First-principles data

Li2Sr2Al(PO4)3 (#14) was studied in r2SCAN, where its Al 3p orbital occupancy per atom equals 0.8, its barycentre of the filled part of the Al 3p band referenced to the valence band edge E_v equals -5.56 eV, its P 3p orbital occupancy per atom equals 1.1, its barycentre of the filled part of the P 3p band referenced to the valence band edge E_v equals -4.77 eV, its O 2p orbital occupancy per atom equals 5.1 and its barycentre of the filled part of the O 2p band referenced to the valence band edge E_v equals -2.46 eV.
NaTiO2 (#12) was studied in r2SCAN+U shifted to the HSE06 gap, where its computed offset of the absorption onset above the band gap equals 0.17 eV, its photon energy hν at the 10 per micron onset of direct absorption equals 2.72 eV, its optical absorption coefficient for vertical transitions at a wavelength of 589 nm equals 0.00 per μm and its ideal solar cell efficiency for a 0.5 μm thick absorber with direct absorption only equals 12.5 %.
C32H36Al2Cl2CrN2S2 (#2) was studied in r2SCAN+rVV10 shifted to the HSE06 gap, where its photon energy hν at the 1 per micron onset of direct absorption equals 4.59 eV, its computed offset of the absorption onset above the band gap equals 0.82 eV, its photon energy hν at the 10 per micron onset of direct absorption equals 4.93 eV, its optical absorption coefficient for vertical transitions at a wavelength of 589 nm equals 0.00 per μm and its ideal solar cell efficiency for a 0.5 μm thick absorber with direct absorption only equals 0.1 %.
Within r2SCAN, Pd3Pb2As (#36) is found to have a width of the photon-energy range with hyperbolic dispersion of 0.00 eV and a mean imaginary part of the interband dielectric function from 800 to 2500 nm of 56.
Within r2SCAN, TaWMoCr (#216) is found to have an interband contribution to ε_2 at 3 eV of 24 and an interband contribution to ε_2 at 5 eV of 13.
Within r2SCAN, Lu2RhIr (#225) is found to have a Fermi-level density of states of 0.30 per eV per atom.
C16H17ClN2O3 (P-1) was studied in r2SCAN+rVV10 shifted to the HSE06 gap, where its 589 nm refractive index along an indicatrix axis inclined at 31° to b equals 1.58, its RI at 589 nm (vibration direction 41° from a) equals 1.94 and its index of refraction at 589 nm for light polarized 39° from the c-axis equals 2.03.
NdAgPb (#186) was studied in r2SCAN, where its incompressibility equals 67 GPa.
Within r2SCAN, La2RhPt3Ge4 (#115) is found to have a net magnetic moment μ of 0.06 μB/atom.
Sr6Au2N3Cl (#164) was studied in r2SCAN, where its heat of formation equals -1.05 eV/atom.
Within r2SCAN+rVV10, La5PdTe4 (#139) is found to have a reflectance trough wavelength of 510 nm and a dip reflectance of 21 %.
Rb2Cu3F8 (#12) was studied in r2SCAN+U, where its formation energy relative to the convex hull equals 66 meV/atom and its calculated density equals 4.02 g cm⁻³.
Sc4PdInAl2 (R-3m) was studied in r2SCAN, where its Sc 3d contribution to N(E_F) in states per eV per Sc atom equals 0.66, its Pd 4d contribution to N(E_F) in states per eV per Pd atom equals 0.36, its In 5s contribution to N(E_F) in states per eV per In atom equals 0.017, its In 5p contribution to N(E_F) in states per eV per In atom equals 0.21 and its Al 3p contribution to N(E_F) in states per eV per Al atom equals 0.20.
Within r2SCAN, Ir2PdZn6 (#162) is found to have a worst-axis ρ_0λ of 15.1 ×10⁻¹⁶ Ω m².
Within r2SCAN, CeTiAsO2 (#63) is found to have a d_NN(Ti–O) of 1.91 Å, a d_NN(Ce–O) of 2.45 Å and a d_NN(Ti–As) of 2.63 Å.
Within r2SCAN, CeCuOTe (#11) is found to have a d_NN(Ce–O) of 2.35 Å and a d_NN(Cu–Te) of 2.62 Å.